Simulation summary

According to r²SCAN+rVV10//rev-vdW-DF2, the reaction Ir(acac)(CO)2* → Ir(CH3C(O)CC(CH3)O)(CO)2* + H* on Ir(111) precovered with 6.2 CH3 per nm² (1.61 nm² cell, acac: acetylacetonate) (remark: the same calculation in rev-vdW-DF2 missed its lab check on clean surfaces' barriers; the barrier may be too high, as the path starts above the reactants' lowest state) has a reaction barrier measured from the adsorbed reactant of 1.76 eV, a saddle-point energy with respect to the gaseous reactant of -0.60 eV and an ETS(covered) − ETS(clean), both relative to the gas phase of 1.98 eV.

At the B2GP-PLYP-D3(BJ)//ωB97X-D3(BJ) level, the gas-phase dissociative ionization e⁻ + GeH2(NHMe2) → GeH(NHMe2)⁺ + H + 2 e⁻ (remark: not checked against measurements) shows an Eth (thermochemical, 0 K) of 8.95 eV.

According to PBE0-D3(BJ)//ωB97X-D3(BJ), the gas-phase dissociation BH(OEt) → B(OEt) + H (remark: not checked against measurements) has a bond strength (BDE, 0 K) of 2.51 eV.

According to B3LYP-D4/C-PCM, the first transition state in the aqueous cleavage of the Si-P bond of SiH2(OH)-PH2 (a cluster model of phosphorus-doped silicon) by F⁻ (3 further explicit waters, etchant at 1 mol/L, associative path; at this point: Si-F forms) has a silicon–phosphorus separation along the bond to the leaving group of 2.272 Å, a magnitude of the imaginary vibrational frequency of 126 cm⁻¹, a bond-forming Si–F distance of 2.211 Å and an attack angle relative to the bond to the leaving group of 82 °.

According to GGA-PBEsol, Nb lattice-matched in-plane to an Ti(0001) substrate (remark: the same calculation in r2SCAN+rVV10 missed its lab check on wetting; the slab's magnetism may be an artefact) has a layer 1 addition energy per atom, relative to the equilibrium bulk metal (negative: wets) of 0.23 eV, a layer 2 addition energy per atom, relative to the equilibrium bulk metal of 0.11 eV, a layer 3 addition energy per atom, relative to the equilibrium bulk metal of 0.13 eV, a formation energy of the first monolayer per unit area, from the bulk metal and the bare substrate of 0.52 J m-2 and a burial energy per atom of the first monolayer, below the substrate's top layer of -0.07 eV.

At the HSE06 + transition-state theory with r²SCAN prefactors level, oxygen vacancy (V_O) in amorphous indium gallium oxide with In:Ga = 3:1 (independent structural model 3 with 180 atoms) (remark: a learned potential made the glass; not checked against measurements) shows an activation energy for defect diffusion (charge +2, 100–400 °C) of 1.27 eV and a lg(D0 / cm² s⁻¹), charge state +2, Arrhenius fit over 100–400 °C of -1.3.

At the HISS level, Hg on Si's site in α-quartz SiO2 [P3221] (net spin 1 μB at charge -1 and 0 μB at charge -2, in a metastable form at charge -2) shows an offset ΔQ of the potential energy curve minima for charge states -1 and -2 of 3.00 amu^½ Å and a ΔR_max between charge states -1 and -2 of 0.26 Å.

According to r²SCAN+rVV10//rev-vdW-DF2, cyclic CH₂CHCHCHCHCH adsorbed on Si-terminated Mo₅Si₃(110) (remark: the same calculation in rev-vdW-DF2 missed its lab check) has a formation energy relative to CH₄(g) and H₂(g) of 6.16 eV.

At the r²SCAN level, an In atom (bonded to 5 O; 3.79 Å from the defect) at interstitial H (charge -1; as a hydroxyl; nearest metals In at 2.6 Å, In at 2.6 Å, Ga at 2.7 Å, Ga at 2.8 Å and In at 2.8 Å) in amorphous InGaZnO4 of low density (5.24 g/cm³) (remark: such values missed their lab check, which had only other elements; a learned potential made the glass; metals trap two of the electrons, and in HSE06 such forms are almost never as stable as charge +1) shows a ¹¹⁵In C_Q of 222 MHz and a quadrupolar asymmetry of 0.73.

At the r²SCAN+rVV10 level, a 4-atom Au cluster on bare MgO(100) (lowest form found, unreacted with the surface) (remark: this method missed its lab check) shows an energy per atom to break the cluster up completely into isolated adatoms on the surface of 1.09 eV, an excess energy per atom relative to the bulk metal of 1.38 eV, a binding energy per atom relative to free atoms (positive = bound) of 2.44 eV and an energy required to break up into separate 2- and 2-atom clusters on the surface of 0.87 eV.

At the ωB97M-V//r²SCAN+rVV10 level, adsorbed HCl on an unsupported MoS₂ monolayer (coverage 0.72 × 10¹⁴ cm⁻², molecular state) (remark: not checked against measurements) shows an adsorption energy, negative when adsorption is favourable of -0.16 eV.

According to r²SCAN-D4//PBE0-D3(BJ), the gas-phase reaction HfCl(NH2)3 → HfCl(NH2)2 + NH2 (remark: not checked against measurements) has a reaction enthalpy for bond cleavage at 298 K of 425.1 kJ/mol.

According to r²SCAN on r²SCAN+rVV10 geometries, an N atom (bonded to 2 H, and to Si and Ti of the surface) of intact adsorbed NH2 on bare C54-TiSi2(001) (coverage 0.64 per nm²) (remark: the thin slab distorts; the surface is metastable, as it has a lower form) has a ground-state partial charge on N from Bader analysis of -1.61 e, a Bader charge on N in the core-hole state, including the charge of the hole of -1.47 e and a number of electrons gained by the adsorbate on core-hole formation from Bader analysis, which overestimates the charge transfer of 0.40.

According to HSE06-D3(BJ) on r²SCAN+rVV10 geometries, a vertical stack of 4 WSe₂ monolayers in the order AbA/CaC/AcA/CbC (site order: bottom to top, uppercase = anion) (remark: not checked against measurements) has a potential step (top vacuum minus bottom vacuum) of 0.1 mV and an out-of-plane 2D polarization (positive upward) of 0.001 pC/m.

According to ωB97M-V//ωB97X-D3(BJ), the gas-phase dissociation V(OiPr)⁻ → V⁻ + OiPr (remark: not checked against measurements) has a ΔE_diss(0 K) of 4.12 eV.

At the RPBE on r²SCAN geometries level, vacancy-assisted ruthenium migration in Mo₂C [Pbcn] (replacing molybdenum, paired with a molybdenum vacancy, with a < c < b) (remark: not checked against measurements; a lower path may be missing; activation energies built on it missed their lab check) shows an Em along [001] of 2.64 eV, an upper bound on the migration barrier within the (010) plane of 2.81 eV, an upper limit on the migration energy for diffusion in all three dimensions of 2.86 eV and a highest transition-state energy among the impurity hops, referenced to the ground-state impurity–vacancy complex of 2.64 eV.

According to ωB97M-V/SMD//B3LYP-D4, the aqueous cleavage of the Zr-N bond of ZrF3-NHZr(OH)3 (a cluster model of the oxidised surface of a nitride of Zr) by HF2⁻ (3 further explicit waters, etchant at 1 mol/L, a path on which the metal first binds the new group) (remark: this method missed its lab check; includes the metal's uptake of water; the metal may hold too few waters; forms with a further bridge, which can be much lower, were left out) has a ΔG(separated reactants → reactant complex) at 25 °C of -139.3 kJ/mol, a Gibbs free energy of the first transition state (Zr-F bond formation) relative to the separated reactants at 25 °C of -125.6 kJ/mol, a Gibbs free energy of the first intermediate (bond intact, new non-water ligand on the metal) relative to the separated reactants at 25 °C of -205.9 kJ/mol, a ΔG‡(TS2) with respect to the separated reactants for Zr–F bond formation at 25 °C of -161.1 kJ/mol, a Gibbs free energy of the second intermediate (bond intact, new non-water ligand on the metal) relative to the separated reactants at 25 °C of -246.9 kJ/mol and a Gibbs energy ΔG of the Zr–N bond-breaking transition state TS3 at 25 °C referenced to infinitely separated reactants of -162.5 kJ/mol.

According to HSE, niobium replacing gallium in β-Ga₂O₃ [C2/m] (Ga_oct site, defect charge +2) has an interatomic distance r between Nb and its 5th–6th closest O atoms of 2.10 Å and a k_stretch(Nb–O) for the 5th–6th nearest O of 2.4 eV/Å².

According to r²SCAN, the bound H–vacancy pair, with the vacancy on the Al site, in NbAl₃ [I4/mmm] (energetically preferred site on the aluminum sublattice, hydrogen adjacent to 2 Nb and 2 Al) (remark: not checked against measurements; it has a very soft mode at the vacancy, so its vibrations are rough) has a binding energy Eb between the vacancy and the H interstitial (zero-point vibrations included, positive if binding is favourable) of 0.90 eV.

According to LC-ωPBE-D3(BJ)/SMD//B3LYP-D4, the Ge–O bond-breaking reaction in aqueous HF₂⁻ etching of SiGe oxide, modeled by the GeF₃-OSiH₃ cluster (3 additional explicit H₂O, etchant at 1 mol L⁻¹, associative reaction path) (remark: this method missed its lab check; no saddle was found, so a constrained structure stands in for it; in ωB97M-V/SMD it lies below a neighboring minimum, so is no barrier from that side) has a Gibbs free energy of the first transition state (Ge-F bond formation) relative to the separated reactants at 25 °C of 31.6 kJ/mol.

At the r²SCAN + a Boltzmann size-effect model level, AlB2 [P6/mmm] ((0001) top surface, current in that plane and perpendicular to [11-20], single crystal with fully diffuse surfaces) (remark: not checked against measurements; its bulk resistivity comes from a calculation that missed its lab check) shows a ρ_film (5 nm, 295 K) of 17.2 μΩ cm, a ρ_film (10 nm, 295 K) of 11.1 μΩ cm and a ρ_film (20 nm, 295 K) of 7.70 μΩ cm.

At the PBEsol ΔSCF on r²SCAN+rVV10 geometries level, a surface Al atom (bonded to 6 Ni and 3 Al, and to N of the adsorbate; 0.1 Å above the adsorbate-free surface's top heavy atom) beside intact adsorbed benzotriazole on clean NiAl(110) (coverage 1.08 × 10¹⁴ cm⁻²) (remark: its lab check passed, but had no case like this; its calibration, in a metal, may not carry over) shows a BE(Al 2p3/2) relative to the Fermi edge with single-line experimental calibration of 72.84 eV.

At the r²SCAN level, interstitial nitrogen in β-Si₃N₄ [P6₃/m] (charge -1, C1 symmetry, local vibrational mode: the 2nd highest of 2 found about its light atoms, mostly of atoms other than the defect's N, in a phonon gap) (remark: its lab check passed, but had no case like this; the structure may be metastable in r2SCAN; the defect has a further local mode, which wasn't calculated; may lie within the host's longitudinal optical band) shows a harm. freq. of 765 cm⁻¹ and a localised-mode wavenumber in the harmonic approximation for ¹⁵N rather than ¹⁴N on the defect's N site of 764 cm⁻¹.

At the r²SCAN+rVV10 level, SiMe3Cl adsorbed on bare wurtzite ZnO(10-10) (coverage 0.75 per nm², reacted: split into SiC3H9 (on O) and Cl (on Zn), 1 Si-Cl bond opened) (remark: not checked against measurements; other products may be lower) shows a reactive adsorption energy from the gas (negative if exothermic) of -2.33 eV.

According to GGA-PBEsol, W at the Σ7 (321)[-111] symmetric tilt grain boundary in bcc Mo (one solute atom per 0.93 nm²) (remark: only its sign in r2SCAN was checked against measurements) has a change in Griffith work of interfacial separation per solute atom (Rice-Wang, negative if embrittling), solute at the energetically preferred site on either fracture surface of -0.02 eV.

At the rev-vdW-DF2 level, the reaction Ru(C6H6)(chd)* → Ru(cyclo[CH2CHCHCHCHCH])(C6H6)* + H* on Ru(10-15) (chd: 1,3-cyclohexadiene) (remark: this method missed its lab check; DFT didn't follow the whole path) shows a reaction barrier measured from the adsorbed reactant of 0.42 eV and a saddle-point energy with respect to the gaseous reactant of -3.66 eV.

At the r²SCAN on r²SCAN+rVV10 geometries level, a C atom (bonded to H, N and C; one of 2 alike) of intact adsorbed pyridine on bare Ge(100), with buckled dimers (p(2×2)) (coverage 0.78 per nm²) shows a ground-state partial charge on C from Bader analysis of 0.40 e.

At the HSE level, Cu on Ga's site with added H near the interface of amorphous Al2O3 on amorphous InGaZnO4 (1.9 Å into the amorphous InGaZnO4 from interface 1) (remark: one site in one model; its depth differs with its charge; this method missed its lab check) shows an isotropic Cu-63 hyperfine coupling constant of the atom with the largest spin density, charge state +2 of -310.7 MHz.

At the HSE level, aluminum in an interstitial position in ZnTe (remark: this charge state isn't settled) shows a shortest Al–Zn bond length, q = -1 of 2.50 Å.

According to HSE, interstitial Ru in diamond cubic Si [Fd-3m] (in its lowest form at each charge) (remark: the spin is unsure) has a change in charged-state formation energy at EF = VBM, q = +1, hydrostatic ΔV/V = -1.5% of 25 meV, a change in charged-state formation energy at EF = VBM, q = +1, hydrostatic ΔV/V = +1.5% of -22 meV, a change in defect formation energy at -2% biaxial strain in the (001) plane, most favorable orientation, charge state +1, Fermi level at the VBM of 46 meV, a change in defect formation energy at +2% biaxial strain in the (001) plane, most favorable orientation, charge state +1, Fermi level at the VBM of 66 meV, a change in defect formation energy at -1% strain under uniaxial stress along [110] for charge state +1, most favorable orientation, Fermi level at the VBM of 62 meV and a change in defect formation energy at +1% strain under uniaxial stress along [110] for charge state +1, most favorable orientation, Fermi level at the VBM of 16 meV.

According to PBE0-D3(BJ)//ωB97X-D3(BJ), the gas-phase ion-pair formation e⁻ + GeH2(OMe)2 → GeH(OMe)2⁺ + H⁻ + e⁻ (remark: not checked against measurements) has an Eth (thermochemical, 0 K) of 9.85 eV.

At the PBE0-D3(BJ)//ωB97X-D3(BJ) level, the gas-phase dissociative ionization e⁻ + InMe2(tBu) → InMe2 + tBu⁺ + 2 e⁻ (remark: not checked against measurements) shows an Eth (thermochemical, 0 K) of 8.76 eV.